## O interstitial adjacent to the As-terminated In0.5Ga0.5As(001)/Al2O3 interface, 5.2 Å into the amorphous Al2O3 from interface 2, the lower As-terminated (001) face of In0.5Ga0.5As against Al2O3, bonded to 3 Al at charge -2
HISS results
remark: one site in one model; shallow levels aren't counted
q (E_VBM ≤ EF ≤ E_CBM, In0.5Ga0.5As): -2 e